First-principles data

r²SCAN gives tetragonal Sn3GaMg2 (space group #123) a width of the hyperbolic region of 0.00 eV and an average interband ε₂ between 800 and 2500 nm of 50. r²SCAN gives tetragonal Zn2Co4Fe2C (space group #139) a width of the hyperbolic region of 0.00 eV and an average interband ε₂ between 800 and 2500 nm of 39. r²SCAN predicts that orthorhombic GaAu5Sc6 (space group #65) has a width of the hyperbolic region of 0.00 eV and an average interband ε₂ between 800 and 2500 nm of 29. r²SCAN gives tetragonal AlIr2Mg2 (space group #127) a width of the hyperbolic region of 0.46 eV and an average interband ε₂ between 800 and 2500 nm of 4.9. r²SCAN predicts that orthorhombic PtY3O (space group #63) has a width of the hyperbolic region of 0.00 eV and an average interband ε₂ between 800 and 2500 nm of 26. r²SCAN gives monoclinic Ga2Au3Mg3 (space group #12) a width of the hyperbolic region of 0.00 eV and an average interband ε₂ between 800 and 2500 nm of 62. r²SCAN predicts that ω-Nb (space group P6/mmm) has a width of the hyperbolic region of 0.00 eV and an average interband ε₂ between 800 and 2500 nm of 52. r²SCAN gives SrPd6Si4 (space group P-6m2) a width of the hyperbolic region of 0.00 eV and an average interband ε₂ between 800 and 2500 nm of 41. r²SCAN gives orthorhombic AlPd3Y4 (space group #25) a width of the hyperbolic region of 0.00 eV and an average interband ε₂ between 800 and 2500 nm of 41. r²SCAN gives tetragonal Sn2Ni4Sm (space group #140) a width of the hyperbolic region of 0.00 eV and an average interband ε₂ between 800 and 2500 nm of 29. r²SCAN gives monoclinic In2Pd4Sr3 (space group #12) a width of the hyperbolic region of 0.00 eV and an average interband ε₂ between 800 and 2500 nm of 30. r²SCAN gives rhombohedral Zn8Mg3Ca (space group #160) a width of the hyperbolic region of 0.00 eV and an average interband ε₂ between 800 and 2500 nm of 73.